Calculated properties

| Crystal | Space group | Theory | Result |
|---|---|---|---|
| rhombohedral Cd5SSe2Te2 | R3m, rhombohedral | GGA-PBEsol | density 7.098 g/cm³; mean distance to the nearest neighbour 2.827 Å; lattice constant a 4.022 Å; mean distance from the Cd site to its 6 nearest neighbours 2.870 Å |
| trigonal PbMgSnS3 | P3m1, trigonal | GGA-PBEsol | density 5.517 g/cm³; mean distance to the nearest neighbour 2.770 Å; lattice constant a 3.965 Å; lattice constant c 9.868 Å; mean distance from the Mg site to its 6 nearest neighbours 2.671 Å |
| WRu2Ni | P4/mmm | r²SCAN | density 13.88 g/cm³; mean distance to the nearest neighbour 2.640 Å; lattice constant a 3.821 Å; lattice constant c 3.643 Å; mean distance from the W site to its 12 nearest neighbours 2.660 Å |
| Zr2WS2Se4 | P3m1 | r²SCAN+rVV10 | density 6.025 g/cm³; mean distance to the nearest neighbour 2.585 Å; lattice constant a 3.614 Å; lattice constant c 18.18 Å; mean distance from the W site to its 6 nearest neighbours 2.534 Å |